{"formula": "CH2CHCH adsorbed on Hf/N-terminated HfN(100)", "xc": "rev-vdW-DF2", "shortest bond from adsorbate C to surface Hf [Å]": 2.36, "longest C-H bond length within the adsorbate [Å]": 1.11, "longest C-C bond length within the adsorbate [Å]": 1.47}
{"formula": "RuCp2 adsorbed on hydroxylated monoclinic HfO2(-111), with 2.3 terminal OH and 2.3 bridging OH per nm²", "case": "not dissociated, surface concentration 0.76E14 cm-2", "xc": "r2SCAN+rVV10", "shortest bond from adsorbate C to surface Hf [Å]": 2.86, "largest change in C-C bond length on adsorption [Å]": 0.013}